Nb5Mo4 (space group I4/mmm), (110) surface, 13.6 Å film | DFT (r2SCAN) | calculated band gap 0.00 eV